Calculated properties

NiAuAl4 (P3m1) | PBEsol+SOC (remark: doubtful) | density of states within about 0.2 eV of the Fermi level 0.354 states/eV per atom
SnHfReS6 (P3m1) | DFT (LDA) | density of states within about 0.2 eV of the Fermi level 0.354 states/eV per atom | spin polarisation near the Fermi level 29.13 % | largest spin moment on one atom 0.603 μB
TiMoCr2N4 (Pmm2), at 4.5 GPa | DFT-PBEsol | density of states within about 0.2 eV of the Fermi level 0.483 states/eV per atom | spin polarisation near the Fermi level -27.60 % | largest spin moment on one atom 1.928 μB
BaNiPb3 (I4mm) | vdW-DF-C09 | density of states within about 0.2 eV of the Fermi level 0.385 states/eV per atom
SmScSi (I4/mmm), -2.4% biaxial strain in the (100) plane | DFT-PBEsol | density of states within about 0.2 eV of the Fermi level 3.860 states/eV per atom | spin polarisation near the Fermi level 90.08 % | largest spin moment on one atom 5.464 μB | energy relative to the unstrained cell 9.052 meV/atom | mean in-plane stress, positive in tension -2.868 GPa
Sc2GeCl2 (R-3m) | DFT-r2SCAN | density of states within about 0.2 eV of the Fermi level 0.152 states/eV per atom
MnGeSe4 (C2/m), on the lattice of MnGeS4 | MS0 | density of states within about 0.2 eV of the Fermi level 0.227 states/eV per atom | spin polarisation near the Fermi level 1.28 % | largest spin moment on one atom 2.841 μB
NbRu3 (I4/mmm), -3.6% uniaxial strain along [001] | DFT (LDA) | density of states within about 0.2 eV of the Fermi level 1.110 states/eV per atom | mean Fermi velocity 4.291 10⁵ m/s | energy relative to the unstrained cell 16.03 meV/atom | uniaxial stress, positive in tension -9.399 GPa
Ge5Si4C (Imm2) | GFN1-xTB (tight binding) | density of states within about 0.2 eV of the Fermi level 0.081 states/eV per atom
1T-hafnium ditelluride (P-3m1), +2.25% shear strain between [1-100] and [11-20] | vdW-DF3-opt2 | density of states within about 0.2 eV of the Fermi level 0.291 states/eV per atom | mean Fermi velocity 4.698 10⁵ m/s | energy relative to the unstrained cell 1.272 meV/atom | shear stress 0.700 GPa
TiMnIrCu (P42/mmc) | DFT-PBEsol | density of states within about 0.2 eV of the Fermi level 0.660 states/eV per atom | spin polarisation near the Fermi level -35.36 % | shear modulus (Hill average) 88.92 GPa | Young's modulus (Hill average) 230.6 GPa | elastic constant C11 239.9 GPa | elastic constant C12 134.0 GPa
InGe2Te3 (Immm), +3% biaxial strain in the (001) plane, other dimensions held | HISS+SOC | density of states within about 0.2 eV of the Fermi level 0.316 states/eV per atom
SiMnSe4 (C2/m), +1% biaxial strain in the (100) plane, other dimensions held | DFT-HSE06 | density of states within about 0.2 eV of the Fermi level 0.104 states/eV per atom | spin polarisation near the Fermi level 67.58 % | largest spin moment on one atom 3.757 μB
CuCl2, sheet | DFT-PBEsol (remark: doubtful: a missing or small moment may come from starting with too little spin, or none) | density of states within about 0.2 eV of the Fermi level 1.061 states/eV per atom
trinickel aluminide (Cmmm) | DFT-r2SCAN | density of states within about 0.2 eV of the Fermi level 0.812 states/eV per atom
Nb3TaMo4 (P4/mmm) | LDA (VWN) | density of states within about 0.2 eV of the Fermi level 0.649 states/eV per atom
BaIrRh2In4 (R-3m), +3% biaxial strain in the (11-20) plane | r²SCAN+SOC | density of states within about 0.2 eV of the Fermi level 0.542 states/eV per atom
WNi8 (I4/mmm), +1.2% uniaxial strain along [100] | DFT-r2SCAN | density of states within about 0.2 eV of the Fermi level 1.173 states/eV per atom | energy relative to the unstrained cell 1.295 meV/atom | uniaxial stress, positive in tension 3.020 GPa
Ti2CoZn (P4/mmm) | DFT (LDA) | density of states within about 0.2 eV of the Fermi level 0.947 states/eV per atom | mean Fermi velocity 2.521 10⁵ m/s
Ca4Ag3Ge (R-3m), at 3 GPa | DFT-r2SCAN | density of states within about 0.2 eV of the Fermi level 0.405 states/eV per atom
MoIrCo5Al (Amm2), -0.5% biaxial strain in the (100) plane | DFT-r2SCAN (remark: doubtful: the average over energy may be far from the value at the Fermi level itself, and can even change the other way) | density of states within about 0.2 eV of the Fermi level 1.091 states/eV per atom
SrNi2Ga2 (I4/mmm) | DFT-HSE06 (remark: doubtful: it relaxed to a cell whose proportions differ from the given one's by over 8%) | density of states within about 0.2 eV of the Fermi level 0.424 states/eV per atom
NbWAl6 (C2/m) | WC | density of states within about 0.2 eV of the Fermi level 0.429 states/eV per atom
La2Zn3In5 (C2) | DFT-PBEsol | density of states within about 0.2 eV of the Fermi level 0.262 states/eV per atom
Nb5Cr (P4/mmm) | MS2 | density of states within about 0.2 eV of the Fermi level 1.275 states/eV per atom
CrPt2 (Immm), on the lattice of NbPt2 | DFT-HSE06 | density of states within about 0.2 eV of the Fermi level 0.624 states/eV per atom | spin polarisation near the Fermi level 44.34 % | largest spin moment on one atom 3.643 μB
TaMoPt4 (Pmmm) | v2-sregTM | density of states within about 0.2 eV of the Fermi level 0.579 states/eV per atom
Sc2ZrTaN4 (P2/m), +1.5% uniaxial strain along [001] | DFT-PBEsol | density of states within about 0.2 eV of the Fermi level 0.271 states/eV per atom | energy relative to the unstrained cell 2.933 meV/atom | uniaxial stress, positive in tension 5.776 GPa
Rb2LiCdF6 (Fm-3m), -1% biaxial strain in the (001) plane | optB88-vdW | density of states within about 0.2 eV of the Fermi level 0.843 states/eV per atom | energy relative to the unstrained cell 1.122 meV/atom | mean in-plane stress, positive in tension -0.883 GPa
MnRuGe (P63/mmc) | DFT-r2SCAN | density of states within about 0.2 eV of the Fermi level 0.435 states/eV per atom | spin polarisation near the Fermi level 24.18 % | largest spin moment on one atom 3.775 μB
Au2NiSn (R3m) | PBEsol+SOC | density of states within about 0.2 eV of the Fermi level 0.562 states/eV per atom | mean Fermi velocity 5.943 10⁵ m/s
Ta4Os (I4/m) | HISS+SOC | density of states within about 0.2 eV of the Fermi level 0.451 states/eV per atom